DFT results

monoclinic HfO2(-111) fluorinated to 18.3 F atoms/nm², surface Hf atom (bonded to 4 F and 4 O; 2.2 Å below the adsorbate-free surface's top heavy atom) beside intact adsorbed WF6, surface coverage 0.76 nm⁻²
functional: r2SCAN on r2SCAN+rVV10 geometries
remark: the surface is metastable, as it has a lower form; a bond of the surface opens
ground-state QTAIM charge of Hf: 2.73 e
Bader atomic charge q(Hf) in the core-hole final state, hole charge counted: 2.93 e